Simulation summary

r²SCAN run on tantalum trialuminide (space group I4/mmm), D022, uniaxial [100] tension under a fixed hydrostatic tension of 2 GPa, all other stress components relaxed, stress and strain taken as increments from the hydrostatic state finished: length of the most stretched Ta–Al bond at 12.5% tensile strain = 3.050 Å